First-principles data

1. I1 P1 Zn2 in I-42d: r2SCAN meta-GGA lattice thermal conductivity in its best direction at 300 K by the Boltzmann equation in r2SCAN 1.12 W/(m K), rise in the lattice thermal conductivity in r2SCAN at 300 K with one isotope of each element 0.73 %
2. magnesium zinc oxide MgZn3O4 in Cm: r2SCAN meta-GGA lattice thermal conductivity in its best direction at 300 K by the Boltzmann equation in r2SCAN 31.82 W/(m K)